First-principles data

Q: What does r²SCAN give for CuAl2AsSe2 (I-4m2) (at 300 K)?
A: The single-grain lattice thermal conductivity κl (a axis, 100 nm grain) is 5.3 W/m-K, the b-axis κph within one 100 nm crystallite is 5.3 W/m-K and the lattice thermal conductivity κL of an individual 100 nm crystallite along the c axis is 1.8 W/m-K.